Simulation summary

Within DFT-HSE06, NaAgBaFeV2O8 (space group P3m1) (+2% biaxial strain in the (0001) plane) (remark: doubtful: a missing or small moment may come from starting with too little spin, or none) is found to have a shortest Fe–neighbor distance in the first coordination shell of 2.015 angstrom and a distance from iron to the furthest atom in its first coordination sphere of 2.020 angstrom.